Relaxed structures from a DFT study of the etch step *NH + HF(g) → F (on 1 Al) + *NH-H (HF splitting its H-F bond) on AlN(10-10), with one OH on each top Al and one H on each top N

They can include metastable forms and reference structures, such as a clean host or a free molecule. Learned potentials proposed many of the starting structures, and made any amorphous part.

A slab (Al48FH25N48O12), relaxed in r2SCAN+rVV10 with the first 66 atoms held:
134
Lattice="10.556 0 0 -4.6852 8.7729 0 0 0 27.5" pbc="T T F"
H 3.759 1.331 6
H 6.495 2.793 6.001
H -1.322 4.256 6
H 1.415 5.717 6.001
H 4.154 7.18 6
H -3.665 8.642 6.001
O 1.744 0.235 6.521
O 4.482 1.697 6.521
O 7.219 3.159 6.521
O -0.599 4.622 6.521
O 2.139 6.083 6.521
O 4.877 7.546 6.521
H 8.129 1.276 7.295
H 0.311 2.738 7.295
H 3.049 4.2 7.295
H 5.787 5.662 7.295
H -2.032 7.125 7.295
H 0.706 8.587 7.295
Al 1.382 0.71 8.15
N 8.305 0.917 8.241
Al 4.12 2.172 8.15
N 0.487 2.38 8.241
Al 6.857 3.634 8.15
N 3.225 3.842 8.241
Al -0.961 5.096 8.15
N 5.963 5.304 8.241
Al 1.777 6.558 8.15
N -1.856 6.766 8.241
Al 4.515 8.021 8.15
N 0.882 8.228 8.241
Al 6.636 0.75 9.088
N 3.014 0.944 9.072
Al -1.182 2.212 9.088
N 5.751 2.406 9.072
Al 1.556 3.675 9.088
N 8.489 3.868 9.072
Al 4.293 5.137 9.088
N 0.671 5.33 9.072
Al -3.525 6.599 9.088
N 3.409 6.792 9.072
Al -0.787 8.061 9.088
N -4.409 8.254 9.072
Al 0 -0.001 10.861
N 6.924 0.212 10.868
Al 2.738 1.462 10.861
N -0.894 1.675 10.868
Al 5.475 2.924 10.861
N 1.844 3.137 10.868
Al -2.343 4.386 10.861
N 4.582 4.599 10.868
Al 0.395 5.848 10.861
N -3.237 6.061 10.868
Al 3.133 7.31 10.861
N -0.499 7.523 10.868
Al 5.278 0.001 11.768
N 1.645 0.212 11.762
Al 8.015 1.463 11.768
N 4.383 1.675 11.762
Al 0.197 2.925 11.768
N 7.121 3.137 11.762
Al 2.935 4.387 11.768
N -0.697 4.599 11.762
Al 5.673 5.849 11.768
N 2.041 6.061 11.762
Al -2.145 7.311 11.768
N 4.778 7.523 11.762
Al 1.37 0.731 13.553
N 8.295 0.944 13.554
Al 4.104 2.192 13.553
N 0.477 2.406 13.557
Al 6.844 3.656 13.551
N 3.21 3.866 13.557
Al -0.974 5.118 13.553
N 5.95 5.329 13.554
Al 1.762 6.579 13.552
N -1.866 6.793 13.56
Al 4.502 8.042 13.551
N 0.867 8.253 13.56
Al 6.649 0.733 14.448
N 3.41 6.79 14.448
N 3.015 0.941 14.457
Al -1.169 2.193 14.457
N 5.752 2.405 14.45
Al 1.565 3.656 14.461
N -2.064 3.865 14.45
Al 4.304 5.116 14.454
N 0.67 5.332 14.459
Al 7.04 6.579 14.453
Al -0.777 8.04 14.469
N -4.409 8.255 14.452
Al -0.007 0.02 16.235
N 6.934 0.213 16.23
Al 2.724 1.482 16.238
N -0.892 1.676 16.245
Al 5.462 2.948 16.23
N 1.839 3.138 16.249
Al -2.354 4.406 16.229
N 4.578 4.599 16.238
Al 0.383 5.865 16.242
N 7.317 6.056 16.23
Al 3.129 7.328 16.226
N -0.498 7.524 16.274
N 1.661 0.186 17.083
N 4.397 1.651 17.075
N 7.135 3.11 17.074
N -0.687 4.576 17.087
N 2.056 6.042 17.083
N 4.796 7.494 17.076
Al 0.619 8.769 17.141
Al 8.029 1.444 17.154
Al 0.206 2.902 17.176
Al 2.947 4.363 17.167
Al 5.685 5.819 17.163
Al -2.156 7.279 17.178
H 1.476 0.528 18.034
H 4.193 1.977 18.029
H 6.931 3.459 18.019
H -0.889 4.917 18.035
H 1.883 6.358 18.042
H 4.602 7.829 18.026
O 8.183 0.855 18.784
O 0.365 2.316 18.797
O 3.127 3.805 18.792
O 5.869 5.235 18.784
O -2.059 6.646 18.787
O 0.977 8.367 18.819
H 1.812 8.746 19.149
H 8.874 1.239 19.336
H 1.075 2.667 19.345
H 3.837 4.173 19.328
H 6.609 5.624 19.267
H -1.773 7.255 19.481
H -0.173 8.708 19.626
F 3.615 0.161 19.991

A slab (Al48FH25N48O12), relaxed in r2SCAN+rVV10 with the first 66 atoms held:
134
Lattice="10.556 0 0 -4.6852 8.7729 0 0 0 27.5" pbc="T T F"
H 3.759 1.331 6
H 6.495 2.793 6.001
H -1.322 4.256 6
H 1.415 5.717 6.001
H 4.154 7.18 6
H -3.665 8.642 6.001
O 1.744 0.235 6.521
O 4.482 1.697 6.521
O 7.219 3.159 6.521
O -0.599 4.622 6.521
O 2.139 6.083 6.521
O 4.877 7.546 6.521
H 8.129 1.276 7.295
H 0.311 2.738 7.295
H 3.049 4.2 7.295
H 5.787 5.662 7.295
H -2.032 7.125 7.295
H 0.706 8.587 7.295
Al 1.382 0.71 8.15
N 8.305 0.917 8.241
Al 4.12 2.172 8.15
N 0.487 2.38 8.241
Al 6.857 3.634 8.15
N 3.225 3.842 8.241
Al -0.961 5.096 8.15
N 5.963 5.304 8.241
Al 1.777 6.558 8.15
N -1.856 6.766 8.241
Al 4.515 8.021 8.15
N 0.882 8.228 8.241
Al 6.636 0.75 9.088
N 3.014 0.944 9.072
Al -1.182 2.212 9.088
N 5.751 2.406 9.072
Al 1.556 3.675 9.088
N 8.489 3.868 9.072
Al 4.293 5.137 9.088
N 0.671 5.33 9.072
Al -3.525 6.599 9.088
N 3.409 6.792 9.072
Al -0.787 8.061 9.088
N -4.409 8.254 9.072
Al 0 -0.001 10.861
N 6.924 0.212 10.868
Al 2.738 1.462 10.861
N -0.894 1.675 10.868
Al 5.475 2.924 10.861
N 1.844 3.137 10.868
Al -2.343 4.386 10.861
N 4.582 4.599 10.868
Al 0.395 5.848 10.861
N -3.237 6.061 10.868
Al 3.133 7.31 10.861
N -0.499 7.523 10.868
Al 5.278 0.001 11.768
N 1.645 0.212 11.762
Al 8.015 1.463 11.768
N 4.383 1.675 11.762
Al 0.197 2.925 11.768
N 7.121 3.137 11.762
Al 2.935 4.387 11.768
N -0.697 4.599 11.762
Al 5.673 5.849 11.768
N 2.041 6.061 11.762
Al -2.145 7.311 11.768
N 4.778 7.523 11.762
Al 1.368 0.732 13.55
N 8.289 0.942 13.562
Al 4.108 2.193 13.552
N 0.476 2.407 13.555
Al 6.843 3.653 13.552
N 3.214 3.868 13.557
Al -0.973 5.119 13.551
N 5.948 5.328 13.556
Al 1.764 6.58 13.554
N -1.868 6.792 13.552
Al 4.5 8.042 13.553
N 0.873 8.256 13.562
N 3.013 0.944 14.448
Al -1.169 2.194 14.449
N -2.064 3.866 14.446
Al 6.648 0.725 14.476
N 5.755 2.399 14.455
Al 1.568 3.656 14.457
Al 4.303 5.119 14.459
N 0.673 5.33 14.454
Al -3.515 6.58 14.451
N 3.408 6.796 14.46
Al -0.779 8.043 14.453
N -4.409 8.255 14.451
Al -0.008 0.018 16.233
Al 2.728 1.48 16.229
N -0.889 1.678 16.235
Al 5.46 2.943 16.232
N 1.844 3.135 16.244
Al -2.352 4.412 16.222
N 4.579 4.595 16.242
Al 0.384 5.876 16.236
N -3.236 6.06 16.229
Al 3.128 7.324 16.248
N -0.505 7.525 16.231
N 6.929 0.212 16.291
N 1.662 0.186 17.076
N 4.394 1.65 17.076
N 7.133 3.121 17.07
N -0.683 4.575 17.074
N 2.055 6.033 17.082
N 4.805 7.49 17.075
Al 8.036 1.471 17.151
Al 0.21 2.91 17.153
Al 2.947 4.361 17.168
Al 5.692 5.814 17.156
Al -2.138 7.281 17.159
Al 0.579 8.743 17.189
H 1.472 0.516 18.028
H 4.197 1.99 18.025
H 6.936 3.475 18.015
H -0.892 4.921 18.019
H 1.9 6.348 18.046
H 4.626 7.726 18.056
O 8.398 1.109 18.837
O 0.354 2.329 18.789
O 3.116 3.785 18.793
O 5.907 5.247 18.776
O -1.967 6.7 18.782
O 0.587 8.192 18.819
H 9.232 1.497 19.163
H 1.038 2.717 19.345
H 3.776 4.214 19.349
H 6.613 5.655 19.292
H -1.244 7.108 19.276
H 1.367 8.117 19.381
H 3.412 8.679 19.403
F 3.158 7.724 19.663

A slab (Al48FH25N48O12), relaxed in r2SCAN+rVV10 with the first 66 atoms held:
134
Lattice="10.556 0 0 -4.6852 8.7729 0 0 0 27.5" pbc="T T F"
H 3.759 1.331 6
H 6.495 2.793 6.001
H -1.322 4.256 6
H 1.415 5.717 6.001
H 4.154 7.18 6
H -3.665 8.642 6.001
O 1.744 0.235 6.521
O 4.482 1.697 6.521
O 7.219 3.159 6.521
O -0.599 4.622 6.521
O 2.139 6.083 6.521
O 4.877 7.546 6.521
H 8.129 1.276 7.295
H 0.311 2.738 7.295
H 3.049 4.2 7.295
H 5.787 5.662 7.295
H -2.032 7.125 7.295
H 0.706 8.587 7.295
Al 1.382 0.71 8.15
N 8.305 0.917 8.241
Al 4.12 2.172 8.15
N 0.487 2.38 8.241
Al 6.857 3.634 8.15
N 3.225 3.842 8.241
Al -0.961 5.096 8.15
N 5.963 5.304 8.241
Al 1.777 6.558 8.15
N -1.856 6.766 8.241
Al 4.515 8.021 8.15
N 0.882 8.228 8.241
Al 6.636 0.75 9.088
N 3.014 0.944 9.072
Al -1.182 2.212 9.088
N 5.751 2.406 9.072
Al 1.556 3.675 9.088
N 8.489 3.868 9.072
Al 4.293 5.137 9.088
N 0.671 5.33 9.072
Al -3.525 6.599 9.088
N 3.409 6.792 9.072
Al -0.787 8.061 9.088
N -4.409 8.254 9.072
Al 0 -0.001 10.861
N 6.924 0.212 10.868
Al 2.738 1.462 10.861
N -0.894 1.675 10.868
Al 5.475 2.924 10.861
N 1.844 3.137 10.868
Al -2.343 4.386 10.861
N 4.582 4.599 10.868
Al 0.395 5.848 10.861
N -3.237 6.061 10.868
Al 3.133 7.31 10.861
N -0.499 7.523 10.868
Al 5.278 0.001 11.768
N 1.645 0.212 11.762
Al 8.015 1.463 11.768
N 4.383 1.675 11.762
Al 0.197 2.925 11.768
N 7.121 3.137 11.762
Al 2.935 4.387 11.768
N -0.697 4.599 11.762
Al 5.673 5.849 11.768
N 2.041 6.061 11.762
Al -2.145 7.311 11.768
N 4.778 7.523 11.762
N 8.29 0.926 13.545
Al 6.828 3.662 13.537
N 3.223 3.868 13.55
Al -0.976 5.128 13.545
Al 1.764 6.594 13.547
Al 1.372 0.726 13.556
Al 4.107 2.188 13.551
N 0.478 2.403 13.551
N 5.959 5.346 13.571
N -1.87 6.797 13.57
Al 4.51 8.03 13.555
N 0.852 8.257 13.571
Al 9.372 2.189 14.417
N 5.752 2.406 14.449
Al 1.57 3.673 14.43
N 8.481 3.854 14.402
N 0.675 5.346 14.434
Al 6.645 0.727 14.457
N 3.011 0.942 14.465
Al 4.31 5.121 14.462
Al -3.485 6.574 14.519
N 3.41 6.792 14.454
Al -0.794 8.033 14.509
N -4.397 8.248 14.475
Al 10.499 0.048 16.221
N 6.924 0.204 16.238
Al 2.743 1.526 16.222
N 9.618 1.692 16.202
Al 5.454 2.949 16.227
N 1.847 3.172 16.206
Al 8.172 4.33 16.169
N 4.591 4.612 16.246
Al 0.418 5.877 16.219
Al 3.132 7.328 16.238
N -3.183 6.01 16.31
N -0.529 7.518 16.314
N -0.717 4.564 16.952
N 4.394 1.654 17.071
Al 0.183 2.936 17.055
N 7.118 3.086 17.077
N 2.067 6.041 17.086
N 4.809 7.5 17.085
N 1.485 0.541 17.199
Al 8.012 1.433 17.159
Al 2.951 4.373 17.162
Al 5.709 5.83 17.21
Al 0.609 8.759 17.192
Al -1.826 6.722 17.519
H -2.989 8.526 17.82
H 1.155 1.186 17.954
H 4.2 1.996 18.02
H 6.92 3.455 18.015
H -0.7 4.761 17.97
H 1.841 6.365 18.033
H 4.617 7.854 18.03
O 0.328 2.521 18.743
F -3.03 7.251 18.675
O 8.278 0.884 18.784
O 3.08 3.756 18.777
O 5.722 5.121 18.802
O -0.711 6.235 18.801
O 0.961 8.388 18.846
H 6.428 0.03 19.235
H 1.033 2.952 19.244
H 8.956 1.336 19.299
H 3.807 4.126 19.292
H -0.312 6.919 19.352
H 6.209 5.595 19.481

A slab (Al48FH25N48O12), relaxed in r2SCAN+rVV10 with the first 66 atoms held:
134
Lattice="10.556 0 0 -4.6852 8.7729 0 0 0 27.5" pbc="T T F"
H 3.759 1.331 6
H 6.495 2.793 6.001
H -1.322 4.256 6
H 1.415 5.717 6.001
H 4.154 7.18 6
H -3.665 8.642 6.001
O 1.744 0.235 6.521
O 4.482 1.697 6.521
O 7.219 3.159 6.521
O -0.599 4.622 6.521
O 2.139 6.083 6.521
O 4.877 7.546 6.521
H 8.129 1.276 7.295
H 0.311 2.738 7.295
H 3.049 4.2 7.295
H 5.787 5.662 7.295
H -2.032 7.125 7.295
H 0.706 8.587 7.295
Al 1.382 0.71 8.15
N 8.305 0.917 8.241
Al 4.12 2.172 8.15
N 0.487 2.38 8.241
Al 6.857 3.634 8.15
N 3.225 3.842 8.241
Al -0.961 5.096 8.15
N 5.963 5.304 8.241
Al 1.777 6.558 8.15
N -1.856 6.766 8.241
Al 4.515 8.021 8.15
N 0.882 8.228 8.241
Al 6.636 0.75 9.088
N 3.014 0.944 9.072
Al -1.182 2.212 9.088
N 5.751 2.406 9.072
Al 1.556 3.675 9.088
N 8.489 3.868 9.072
Al 4.293 5.137 9.088
N 0.671 5.33 9.072
Al -3.525 6.599 9.088
N 3.409 6.792 9.072
Al -0.787 8.061 9.088
N -4.409 8.254 9.072
Al 0 -0.001 10.861
N 6.924 0.212 10.868
Al 2.738 1.462 10.861
N -0.894 1.675 10.868
Al 5.475 2.924 10.861
N 1.844 3.137 10.868
Al -2.343 4.386 10.861
N 4.582 4.599 10.868
Al 0.395 5.848 10.861
N -3.237 6.061 10.868
Al 3.133 7.31 10.861
N -0.499 7.523 10.868
Al 5.278 0.001 11.768
N 1.645 0.212 11.762
Al 8.015 1.463 11.768
N 4.383 1.675 11.762
Al 0.197 2.925 11.768
N 7.121 3.137 11.762
Al 2.935 4.387 11.768
N -0.697 4.599 11.762
Al 5.673 5.849 11.768
N 2.041 6.061 11.762
Al -2.145 7.311 11.768
N 4.778 7.523 11.762
Al 1.368 0.731 13.544
Al 4.117 2.2 13.541
Al 4.483 8.045 13.543
N 8.286 0.952 13.562
N 0.472 2.405 13.558
Al 6.847 3.657 13.555
N 3.21 3.87 13.554
Al -0.975 5.121 13.555
N 5.954 5.33 13.558
Al 1.763 6.578 13.557
N -1.866 6.789 13.552
N 0.874 8.248 13.555
N 3.03 0.926 14.42
N 5.756 2.409 14.445
N 6.145 8.243 14.425
Al 6.635 0.722 14.492
Al -1.176 2.202 14.459
Al 1.564 3.653 14.453
N -2.063 3.886 14.488
Al 4.305 5.123 14.46
N 0.663 5.321 14.476
Al -3.505 6.579 14.462
N 3.405 6.798 14.461
Al -0.762 8.022 14.464
Al 2.869 1.467 16.173
N 9.659 1.624 16.22
Al 5.496 2.951 16.225
N 1.898 3.092 16.209
N 4.581 4.59 16.232
Al 0.38 5.914 16.241
Al 3.067 7.344 16.249
N -0.523 7.532 16.244
Al 5.784 8.682 16.18
N 6.896 0.227 16.275
Al 8.164 4.473 16.251
N -3.253 6.144 16.266
N 1.529 0.39 17.086
N 4.457 1.688 17.091
Al 0.565 2.239 17.14
N 7.161 3.139 17.084
N 2.043 5.999 17.068
N 4.751 7.463 17.106
Al 8.016 1.446 17.156
Al 2.945 4.352 17.154
Al 5.665 5.807 17.189
N -0.811 4.819 17.278
Al -2.106 7.419 17.348
Al 0.499 8.717 17.446
H -0.397 4.066 17.846
H 4.159 2.059 18.002
H 6.928 3.453 18.033
H 1.891 6.389 18.012
H 4.568 7.849 18.039
H 1.583 0.47 18.11
H -1.197 5.376 18.053
O -1.081 8.436 18.543
O 8.395 0.951 18.783
O 0.362 2.655 18.796
O 3.037 3.747 18.784
O 5.642 5.12 18.791
F -2.564 6.483 18.752
O 1.414 8.154 18.842
H 2.25 8.576 19.084
H 1.158 3.032 19.209
H 9.024 1.46 19.303
H 3.76 4.119 19.305
H 6.276 5.497 19.407
H -0.861 8.077 19.406

A slab (Al48FH25N48O12), relaxed in r2SCAN+rVV10 with the first 66 atoms held:
134
Lattice="10.556 0 0 -4.6852 8.7729 0 0 0 27.5" pbc="T T F"
H 3.759 1.331 6
H 6.495 2.793 6.001
H -1.322 4.256 6
H 1.415 5.717 6.001
H 4.154 7.18 6
H -3.665 8.642 6.001
O 1.744 0.235 6.521
O 4.482 1.697 6.521
O 7.219 3.159 6.521
O -0.599 4.622 6.521
O 2.139 6.083 6.521
O 4.877 7.546 6.521
H 8.129 1.276 7.295
H 0.311 2.738 7.295
H 3.049 4.2 7.295
H 5.787 5.662 7.295
H -2.032 7.125 7.295
H 0.706 8.587 7.295
Al 1.382 0.71 8.15
N 8.305 0.917 8.241
Al 4.12 2.172 8.15
N 0.487 2.38 8.241
Al 6.857 3.634 8.15
N 3.225 3.842 8.241
Al -0.961 5.096 8.15
N 5.963 5.304 8.241
Al 1.777 6.558 8.15
N -1.856 6.766 8.241
Al 4.515 8.021 8.15
N 0.882 8.228 8.241
Al 6.636 0.75 9.088
N 3.014 0.944 9.072
Al -1.182 2.212 9.088
N 5.751 2.406 9.072
Al 1.556 3.675 9.088
N 8.489 3.868 9.072
Al 4.293 5.137 9.088
N 0.671 5.33 9.072
Al -3.525 6.599 9.088
N 3.409 6.792 9.072
Al -0.787 8.061 9.088
N -4.409 8.254 9.072
Al 0 -0.001 10.861
N 6.924 0.212 10.868
Al 2.738 1.462 10.861
N -0.894 1.675 10.868
Al 5.475 2.924 10.861
N 1.844 3.137 10.868
Al -2.343 4.386 10.861
N 4.582 4.599 10.868
Al 0.395 5.848 10.861
N -3.237 6.061 10.868
Al 3.133 7.31 10.861
N -0.499 7.523 10.868
Al 5.278 0.001 11.768
N 1.645 0.212 11.762
Al 8.015 1.463 11.768
N 4.383 1.675 11.762
Al 0.197 2.925 11.768
N 7.121 3.137 11.762
Al 2.935 4.387 11.768
N -0.697 4.599 11.762
Al 5.673 5.849 11.768
N 2.041 6.061 11.762
Al -2.145 7.311 11.768
N 4.778 7.523 11.762
Al 1.368 0.733 13.544
Al 4.116 2.205 13.542
N -1.864 6.79 13.548
Al 4.483 8.042 13.542
N 8.282 0.948 13.558
N 0.475 2.408 13.558
Al 6.846 3.653 13.559
N 3.21 3.874 13.56
Al -0.973 5.123 13.555
N 5.955 5.326 13.555
Al 1.764 6.578 13.559
N 0.873 8.248 13.551
N 3.025 0.938 14.427
Al 9.378 2.2 14.448
N 6.149 8.235 14.418
Al 6.633 0.717 14.491
N 5.753 2.405 14.454
Al 1.565 3.657 14.464
N -2.058 3.884 14.485
Al 4.312 5.122 14.47
N 0.662 5.324 14.484
Al -3.502 6.57 14.454
N 3.406 6.796 14.466
Al -0.766 8.033 14.454
Al 2.863 1.486 16.183
N 9.652 1.614 16.192
Al 5.488 2.947 16.24
N 1.891 3.113 16.233
Al 8.168 4.461 16.25
N 4.598 4.602 16.241
Al 0.37 5.924 16.245
N -0.537 7.544 16.226
Al 5.781 8.688 16.165
N 6.888 0.21 16.274
N -3.237 6.124 16.255
Al 3.081 7.337 16.256
N 1.528 0.422 17.071
N 4.446 1.663 17.124
Al 0.544 2.251 17.143
N 7.163 3.125 17.074
N 2.036 6.009 17.085
N 4.762 7.462 17.11
Al 8.024 1.438 17.15
Al 2.961 4.358 17.176
Al 5.702 5.82 17.233
N -0.828 4.848 17.306
Al -2.182 7.435 17.3
Al 0.523 8.703 17.407
H -0.447 4.07 17.884
H 4.155 2.099 18.012
H 6.943 3.435 18.028
H 1.919 6.359 18.042
H 4.61 7.879 18.035
H 1.485 0.44 18.097
H -1.124 5.452 18.08
O -0.971 8.076 18.545
F -3.193 7.004 18.682
O 8.542 1.072 18.775
O 0.209 2.669 18.766
O 3.212 3.754 18.772
O 5.692 5.014 18.792
O 1.589 8.387 18.815
H -0.557 2.181 19.124
H 7.838 0.577 19.225
H 4.011 4.129 19.175
H -1.246 8.3 19.436
H 6.193 5.487 19.46
H 1.117 8.128 19.608
